We ran rev-vdW-DF2 on the SiF4 adsorbate on Ir(100) and found that its intra-adsorbate F–Si bond length is 1.57 Å.